1. Sc5Co4Pb in P4/mmm: PBEsol ΔEf -0.37 eV per atom
2. Cs2RbFeF6 in I4/m, spins alternating (101) planes: HSE06 largest single-site spin moment (m_max) 4.344 μB